First-principles data

formula	system	functional	remark	result
theta-Al2O3	Vac_Al-H_i associate, charge 0, spin 1, on the Al site with 4 O at a mean 1.77 Å, about C1 symmetry, nucleus: Al with 6 O at 1.81 to 1.97 Å, part of the defect, 3.53 Å from the atom with the most spin	r2SCAN on HSE06 geometries	-	²⁷Al CQ 5.52 MHz; local spin population from Voronoi analysis -0.008 electrons
wurtzite AlN	Ge_Al-Zr_Al associate, charge +1, spin 1/2, about Cs symmetry, nucleus: Al with 4 N at 1.87 to 1.93 Å, 3.0 Å from the atom with the most spin	HSE	this charge is never the stable one	²⁷Al CQ -3.54 MHz; ηQ 0.42; local spin population from Voronoi analysis 0.010 electrons; s-orbital spin population in the atom's PAW sphere 0.002 electrons; Nd↑ − Nd↓ in the atom's PAW sphere 0.004 electrons